First-principles data

MgNi6Ga8 [R-3], neutral Ni interstitial, 30-atom cell, from the pure elements | LDA (remark: doubtful: it includes the strain energy of another functional's geometry) | ΔE$_{f}$: -0.41 eV
ordered Sn$_{0.5}$Ge$_{0.5}$ [R3m], V$_{\mathrm{Ge}}$ (q = 0) (site 1 of 4), 32-atom cell, Sn-rich | PET-MAD-S 1.6 (machine-learned potential) | ΔE$_{f}$: 1.77 eV
Ba1 Bi1 Sb1 Zn1 [C2/m], Sb$_{\mathrm{Bi}}$ (q = 0), 32-atom cell, from the pure elements | optB88-vdW (remark: doubtful: it includes the strain energy of another functional's geometry) | ΔE$_{f}$: -0.17 eV
YCu6O8Cl [Fm-3m], neutral Cu vacancy, 32-atom cell, from the pure elements | MACE-MPA-0 (machine-learned potential) | ΔE$_{f}$: 2.36 eV